ordered RbMg0.5Hg0.5F3 [Fm-3m]
functional: DFT (r2SCAN)
remark: doubtful
hole effective mass (harmonic mean over directions): 4.168 mₑ

GeAl2ZrO6 [P-3m1]
functional: DFT (r2SCAN)
formation energy from the elements: -2.7 eV/atom

ordered CdSe0.5Te0.5 [Pmc21]
functional: SCAN0
theoretical Eg: 2.4 eV

CaAgTeI [R-3m]
functional: r²SCAN+D3(BJ)
lowest optical phonon frequency at Γ (imaginary shown as negative): 22.88 cm⁻¹

HfTiAgCu [P4mm]
functional: mBEEF
average DOS within approximately ±0.2 eV of the Fermi level: 0.559 states/eV per atom
average Fermi velocity: 4.162 10⁵ m/s

BaAg2SiSe4 [I-42m], +1.5% biaxial strain in the (001) plane
functional: DFT (r2SCAN)
remark: without LO-TO splitting
ω_max(Γ): 403 cm⁻¹

ordered Mg0.25Cd0.75Se0.25Te0.75 [Pmm2], uniaxial strain ε = +2% along [010]
functional: DFT (r2SCAN)
longest Cd–neighbour distance in the first coordination sphere: 2.835 Å
average transverse strain: -0.728 %

Ir2Ga3 [P-3m1]
functional: vdW-DF-C09
formation energy from the elements: -0.3 eV/atom

ordered Mg0.5Zn0.5S0.5Se0.5 [P-4m2], under biaxial strain of +1% in the (001) plane
functional: r²SCAN+D4
elastic strain energy: 0.928 meV per atom
mean in-plane stress σ∥ (positive = tensile): 0.653 GPa

chalcopyrite CdGeAs2 [I-42d]
functional: B1WC
remark: doubtful: the run may have ended in a false, metastable or unconverged electronic or spin state
theoretical Eg: 0.2 eV
experimental value: band gap = 0.53 eV (chalcopyrite, 298 K)

CaMgW2O8 [I-4]
functional: DFT (PBEsol)
remark: doubtful: the cell and its end members may not have kept one structure
mixing energy relative to CaWO4 and MgWO4 in the I41/a structure: 17.78 meV per atom

InSbS3 [Cmc21]
functional: rVV10
theoretical Eg: 0.6 eV

Ge2MnSe4 [R-3m], at 2 gigapascals
functional: HSE12s
theoretical Eg: 0.0 eV

WTiCN [R3m], at 7.5 gigapascals
functional: DFT (PBEsol)
remark: without LO-TO splitting
ω_max(Γ): 731 cm⁻¹

SrAg2PbS4 [I-42m], +1.5% uniaxial strain along [100]
functional: HISS
remark: doubtful: the cells may differ in a second way, such as a distortion that only some of them made, so their differences needn't come from the stated change; without LO-TO splitting
ω_max(Γ): 306 cm⁻¹

Rb2K2CdP2 [R-3m]
functional: PET-OMat-S (machine-learned potential)
elastic stiffness c44: 6.14 GPa
isotropic Poisson ratio (VRH): 0.276
longitudinal wave speed cL in a polycrystal: 3.058 km/s
shear sound speed (polycrystalline): 1.701 km/s
Debye temperature ΘD from the average sound velocity: 166.1 K

PdCd2Ga [Fmmm], on the lattice of PdAu2Ga
functional: PET-OMat-S (machine-learned potential)
highest zone-center phonon frequency of the computed cell: 212.5 cm⁻¹

SrY2F8 [C2/m], uniaxial strain ε = -1% along [001]
functional: DFT (r2SCAN)
elastic strain energy: 0.587 meV per atom
axial stress under uniaxial loading (tensile positive): -1.438 GPa

ordered CdS0.8Te0.2 [I-4m2]
functional: DFT (r2SCAN)
theoretical Eg: 0.9 eV
experimental value: CdS0.8Te0.2 (alloy): optical gap = 2.0 eV (film, direct allowed transition, Tauc plot)

ordered Cs0.5Rb0.5Se [Pmc21]
functional: DFT (r2SCAN)
hole effective mass (harmonic mean over directions): 0.902 mₑ

Cd3Mn2SeTe4 [I-4m2], on the lattice of Cd3Zn2SeTe4
functional: r²SCAN+rVV10
magnetic moment per atom: 1.0 μ_B/atom

MgS2 [Pa-3], under biaxial strain of +1% in the (001) plane
functional: hybrid DFT (HSE06)
remark: doubtful: the step to a band edge, which was taken from another method's bands, may not hold here
theoretical Eg: 3.5 eV

CoPdP [P4/nmm]
functional: N12
theoretical Eg: 0.0 eV

Cu2Al [Fm-3m]
functional: DFT (PBEsol)
average DOS within approximately ±0.2 eV of the Fermi level: 0.390 states/eV per atom
average Fermi velocity: 11.00 10⁵ m/s